Simulation summary

Crystal; Space group; System; Theory; Remark; Result
gaseous AlH3(thf)⁻; -; doublet, in loosely held pieces, anion of: trihydrido(tetrahydrofuran)aluminium; ωB97X-D3(BJ); the ion is at best metastable; zero-point energy 3.701 eV
free-standing rutile (P42/mnm) SnO₂(100) slab with 10 cation layers; -; zero adsorbate coverage; one-shot HSE06 on r2SCAN+rVV10 orbitals and geometries; not checked against measurements; "surface energy (mean of both faces) 1.34 J/m²; energy relative to the bulk rutile (P42/mnm) phase 254.7 meV per cation"
acidic Si–C hydrolysis (cluster: Si(CH₃)₃-CH₃, model for: low-k SiCOH, etchant: aq. H₃O⁺); -; dissociative mechanism, 3 additional explicit waters, etchant concentration 1 mol/L; LC-ωPBE-D3(BJ)/SMD//B3LYP-D4; "this method missed its lab check; probably too high, as the hydronium must stay beside the bond"; "Gibbs energy barrier at 25 °C (largest rise from the reactants or any minimum reached first) 156.3 kJ/mol; log10 of the Eyring rate per bond in s⁻¹ (25 °C, 1 mol/L of etchant) -14.6"
aqueous [Ir(OH)3(H2O)3]; -; octahedral, singlet; B3LYP-D4/C-PCM with no outer waters; -; "O-H bond length of the most positive H 0.973 Å; zero-point energy 302.1 kJ/mol; coordination number of Ir 6"
atomic F adsorbed on bare anatase TiO2(101); -; 0.86/nm² coverage; r2SCAN+rVV10; -; "net Bader charge on the adsorbate -0.60 e; vacuum level shift on adsorption 0.41 eV; magnitude of the adsorbate's Hirshfeld spin moment 0.00 μB"
hydrogen-terminated silicon (111) with one Si-H bond per top-layer atom; -; etch step (*Si)SiCl3 + H2O(g) → *SiH + SiCl3(OH)(g) (H2O breaking the last Si-Si back bond), cell area 1.15 nm²; RPBE//r2SCAN+rVV10; r2SCAN+rVV10 missed its lab check on barriers; "activation barrier (from the adsorbed state) 1.74 eV; transition-state energy (relative to the separated reactants) 1.81 eV; reverse barrier (from the adsorbed products) 2.73 eV; overall barrier (largest rise from any state to a later one, desorption included) 1.81 eV"
second transition state in the aqueous cleavage of the Si-O bond of Si(CH3)(OH)2-OH (a cluster model of a low-k organosilicate) by HF with H3O⁺; -; "3 further explicit waters, etchant at 1 mol/L, its parts already together, associative path; at this point: Si-O breaks"; ωB97M-V/SMD//B3LYP-D4; -; "Si-O Wiberg bond order (bond to the leaving group) 0.22; intrinsic atomic orbital charge on the central Si 1.86 e; intrinsic atomic orbital charge on the leaving O -0.75 e"
P4mm PbTiO₃(001) ferroelectric capacitor with SrO-terminated SrRuO₃(001) top and bottom electrodes in short circuit; -; 17 cation planes thick, ending in TiO2, cubic perovskite SrRuO3 strained to fit the film, abrupt single-domain model, at the interface that the polarization points away from; r2SCAN+rVV10; not checked against measurements; "areal density of contacts from the film's Ti to the electrode's O 6.6 per nm²; shortest length of contacts from the film's Ti to the electrode's O 2.11 Å; mean length of contacts from the film's Ti to the electrode's O 2.11 Å; areal density of contacts from the film's O to the electrode's Sr 26.6 per nm²; shortest length of contacts from the film's O to the electrode's Sr 2.62 Å; mean length of contacts from the film's O to the electrode's Sr 2.62 Å"
amorphous In-Ga-Zn-O (In:Ga:Zn = 2:1:2); -; "In atom (neighbours O at 2.03, 2.13, 2.17 and 2.35 Å; nearest metal In at 3.00 Å; 2.27 Å from the defect) with the most spin in its sphere at an O vacancy (charge +1; the missing O was bonded to 2 In and 2 Zn; nearest metals In at 2.3 Å, In at 2.3 Å, Zn at 2.7 Å, Zn at 3.1 Å and In at 3.7 Å)"; HSE06 on r2SCAN geometries; "not checked against measurements; a learned potential made the glass; it may ionize in a larger cell; this method's Ga and In couplings were 30 to 70% too small in two measured radicals; the isotropic part lacks core polarization; this form is never the stable one in HSE06"; "isotropic ¹¹⁵In hyperfine coupling 4301 MHz; principal ¹¹⁵In hyperfine value (smallest in size) 4232 MHz; principal ¹¹⁵In hyperfine value (middle in size) 4236 MHz; principal ¹¹⁵In hyperfine value (largest in size) 4435 MHz"
hydroxylated β-Ga₂O₃(010) surface with 5.8 terminal and 5.8 bridging OH groups per nm²; -; "Hf atom (in C9H24HfN3; bonded to 3 N, and to 3 O of the surface) of the adsorbed product of the step O-H* + Hf(NEtMe)4 → O-Hf(NEtMe)3* + HNEtMe, adsorption density 0.73 nm⁻²"; r2SCAN on r2SCAN+rVV10 geometries; the product may have lower forms; "Bader charge of Hf (ground state) 2.48 e; Bader charge of Hf (with the core hole, counting its charge) 2.50 e; adsorbate's gain of Bader electrons with the core hole (which overstates the charge transfer) 0.23"
gas-phase reaction Al(MeCp)I2 → AlHI2 + cyclo[C(CH2)CHCHCHCH]; -; -; optB88-vdW//PBE0-D3(BJ); not checked against measurements; reaction enthalpy at 298 K 174.4 kJ/mol
one Au atom on free-standing monolayer 1H-TaS2 with O in place of one S of the upper face; -; -; RPBE on rev-vdW-DF2 geometries; not checked against measurements; "barrier to pass through the sheet from where it lands (from above) 2.89 eV; barrier to pass through the sheet from where it lands (from below) 2.97 eV"
a free-standing (110) film of 2 cation layers cut from tetragonal (P42/nmc) ZrO2; -; indexed on a 3.6 × 3.6 × 5.2 Å cell, with 2 × (O replaced by 2 F) on each face per 26 Å² cell; HSE06 on r2SCAN+rVV10 geometries; "not checked against measurements; the film left that phase as it relaxed, and what it became depends on the search; the bare film was held to its symmetry"; energy change from the bare film (per O replaced by 2 F, taking up HF and giving off H2O, negative if favorable) -3.384 eV
V_O-2H complex in a-InGaO with In:Ga = 3:1; -; site mean; DD-PBE0; "a learned potential made the glass; not checked against measurements; only 4 of 8 sites gave a value; a larger cell would probably lower r2SCAN's barrier at most sites"; lowest single-hop barrier (charge 0, from two H on metals to H2) 1.27 eV
vacant N site near the boundary between Al₂SiO₅ and GaN(0001); -; 1.5 Å into the GaN from interface 1, the Ga face, (0001), of GaN against Al2SiO5, total charge +1, reaction: the N vacancy + H2 → 2 H on its cations; r²SCAN; "one path at one site in one model; not checked against measurements"; "forward barrier 0.26 eV; reverse barrier 1.60 eV; reaction energy (final less initial state) -1.34 eV"
gas-phase dissociation Ru(EtCp)Me(CO) → Ru(EtCp)Me + CO; -; -; B2GP-PLYP-D3(BJ)//ωB97X-D3(BJ); not checked against measurements; bond dissociation energy at 0 K 2.13 eV
a-InGaZnO₄ at a low density of 5.53 g/cm³; -; O atom (bonded to 4 In at 2.09 to 2.45 Å), quenched sample no. 2, free of defects; r²SCAN; "such values missed their lab check; a learned potential made the glass"; "quadrupole coupling C_Q of ¹⁷O -2.95 MHz; field-gradient asymmetry η 0.53"
elementary step SiFCH₃* + * → CH₃* + SiF* on Si-terminated TaSi₂(101̄2); -; -; harmonic transition-state theory on rev-vdW-DF2; "this method missed its lab check on barriers; the barrier may be too low, as DFT didn't follow the whole path"; "log10 of the forward rate constant in s⁻¹ (200 °C) 3.2; log10 of the forward rate constant in s⁻¹ (300 °C) 4.7; log10 of the forward rate constant in s⁻¹ (400 °C) 5.8; log10 of the backward rate constant in s⁻¹ (300 °C, per site at unit coverages) 2.6"
[GaF₃(OH)(H₂O)₂]⁻ dissolved in water; -; singlet with an octahedral ligand arrangement; ωB97M-V/SMD//B3LYP-D4 with no outer waters; -; "HOMO energy -10.391 eV; LUMO energy (may be a diffuse state) 0.571 eV; continuum solvation energy -387.2 kJ/mol; dipole moment (about the center of mass) 13.05 D"
elementary step COOH* + * → CO* + OH* on Ir(111); -; -; harmonic transition-state theory on RPBE//rev-vdW-DF2; -; "log10 of the forward rate constant in s⁻¹ (200 °C) 9.3; log10 of the forward rate constant in s⁻¹ (300 °C) 10.0; log10 of the forward rate constant in s⁻¹ (400 °C) 10.5; log10 of the backward rate constant in s⁻¹ (300 °C, per site at unit coverages) 6.1"
two-atom system of uncharged Cu and Tc in free space; -; most stable electronic state found, E = 0 for the dissociated atoms; scalar-relativistic LDA; not checked against measurements; interaction energy (2.2 Å apart) -2.635 eV
adsorbate-free (111) surface of CoSi₂ with Si/Co/Si as its top three atomic layers; -; "O atom (in C5MoO5; bonded to C; one of 5 alike) of reacted Mo(CO)6 (split into C5MoO5 (on Co and Si) and CO (on Co)), adsorption density 0.91 nm⁻²"; r2SCAN on r2SCAN+rVV10 geometries; other products may be lower; "Bader charge of O (ground state) -1.12 e; range of the initial-state O 1s shifts over the like atoms (highest less lowest) 0.31 eV"
an isolated pair of neutral Xe and W atoms; -; lowest electronic state found, the interaction energy over the bare nuclei's repulsion; scalar-relativistic r2SCAN; not checked against measurements; "screening function (0.4 Å apart) 0.0593; screening function (0.45 Å apart) 0.0462; screening function (0.5 Å apart) 0.0368; screening function (0.6 Å apart) 0.0243; screening function (0.7 Å apart) 0.0163; screening function (0.8 Å apart) 0.0111"
monoclinic Al₇GaN₈; No. 8; point defect P_Al, ordered alloy, Wyckoff position 4b coordinated by 4 N atoms at 1.89 Å on average, in the growth limit that minimizes the defect formation energy, with P and Al chemical potentials of -0.78 and -2.23 eV referenced to the pure elements; r2SCAN with HSE06 band edges; "an unsure finite-size correction; not checked against measurements"; "formation energy with Fermi level at valence band top (charge -3) 19.74 eV; formation energy with Fermi level at valence band top (charge -4) 25.17 eV"
the reaction Ru(CH2CHCH2)2(cod)* → Ru(cyclo[CCH2CH2CHCHCH2CH2CH])(CH2CHCH2)2* + H* on Ru(0001); -; cod: 1,5-cyclooctadiene; RPBE//rev-vdW-DF2; it probably has a faster way to split; energy of the transition state relative to the gas-phase reactant 1.68 eV
orthorhombic trinickel boride; No. 62; geometry optimized at the r²SCAN level, axis convention c < a < b; HSE06 + Boltzmann transport with a constant mean free path; the same calculation in r2SCAN missed its lab check; "apparent carrier density from the size of the mean Hall coefficient at 295 K 7.10 ×10²² cm⁻³; Hall mobility at 295 K per nm of mean free path 0.837 cm²/(V s)"
amorphous In-Ga-Zn-O (In:Ga:Zn = 5:1:3); -; O atom (bonded to 2 In, 1 Ga and 1 Zn at 1.83 to 2.40 Å), quenched sample no. 1, free of defects; r2SCAN with semicore states; "such values missed their lab check; a learned potential made the glass"; quadrupole coupling C_Q of ¹⁷O 1.77 MHz
amorphous In-Ga-Zn-O (In:Ga:Zn = 10:1:1); -; O atom (bonded to 3 In at 2.07 to 2.09 Å), quenched sample no. 2, free of defects; LAK on r2SCAN geometries; "such values missed their lab check; a learned potential made the glass"; quadrupole coupling C_Q of ¹⁷O 4.70 MHz
the reaction Al(C2H5)Cl* → AlCl* + C2H5* on Al-terminated Al3Ti(110); -; -; rev-vdW-DF2; this method puts whole depositions too far uphill; reaction energy (each species adsorbed separately) 0.46 eV
bare Co(0001) surface; -; ordered monolayer of the carboxylic acid C13H26O2 (R-COOH → RCOO* + ½ H2, R = dodecyl); rev-vdW-DF2; this kind of calculation missed its lab check; packing density with the lowest energy per molecule (out of 3.81, 4.76 and 5.44) 4.76 molecules/nm²
4H-SiC(0001̄) with bilayer steps and an adsorbed H layer; -; "reaction Al(CH3)3(g) + H* → Al(CH3)2* + CH4(g) (exchange with a surface group; the two bonds swap partners) at a surface Si atom at a step's edge, 2.62 nm² supercell"; r2SCAN+rVV10; -; "Bader charge of the reacting Si atom at the transition state 2.04 e; Bader charge of the reacting H atom at the transition state -0.26 e; Bader charge of the reacting Al atom at the transition state 2.33 e; Bader charge of the reacting C atom at the transition state -0.47 e"
Ti/C co-substituted wurtzite Al₀.₆₇Sc₀.₃₃N (4.17% of cation sites Ti, 4.17% of anion sites C); -; zero stress, one Al₃₀Sc₁₆Ti₂C₂N₄₆ special quasirandom structure (SQS); r2SCAN+rVV10; -; "mean Born effective charge of N (perpendicular to c) -2.80 e; mean Born effective charge of N (along c) -2.98 e; mean Born effective charge of C (perpendicular to c) -2.94 e; mean Born effective charge of C (along c) -3.06 e"